Computed values

| Crystal | Space group | Case | Theory | Share of the bulk's bonds lost in the ideal cut (bonds of up to 3.51 Å) [%] | Share of undercoordinated atoms in the ideal cut [%] |
|---|---|---|---|---|---|
| cubic AlSc | Pm-3m | freestanding 1.36-nm-diameter nanowire oriented along the [110] direction, 36 atoms per unit cell, composition Al18Sc18 | r²SCAN | 22 | 67 |